First-principles data

tetragonal Fe2Co5 in I4/mmm, (001) biaxial strain, ε = -1% by DFT-LDA (remark: doubtful) -> out-of-plane strain normal to (001) 0.885 %
tetragonal Tl2MnGeTe4 in I-42m, (001) biaxial strain, ε = +1.2% by DFT (PBEsol) -> out-of-plane strain normal to (001) -0.875 %
tetragonal BaCaRuO4 in I4mm, (001) biaxial strain, ε = -1% by DFT (PBEsol) -> out-of-plane strain normal to (001) 0.655 %
tetragonal La2Mn3AuSi4 in P-4m2, (001) biaxial strain, ε = +0.5% by DFT-LDA -> out-of-plane strain normal to (001) -0.656 %
tetragonal W3MoO12 in P4mm, (001) biaxial strain, ε = +1.6% by DFT (PBE) -> out-of-plane strain normal to (001) -1.542 %
tetragonal HfAgGa2 in P4/mmm, (001) biaxial strain, ε = -3% by r2SCAN meta-GGA -> out-of-plane strain normal to (001) 2.877 %
Mn3Co6Ga2Si in I4/mmm, +0.5% biaxial strain in the (001) plane by DFT (PBEsol) -> out-of-plane strain normal to (001) -0.627 %
tetragonal V4Zn5 in I4/mmm, (001) biaxial strain, ε = -0.8% by DFT (PBEsol) -> out-of-plane strain normal to (001) 1.127 %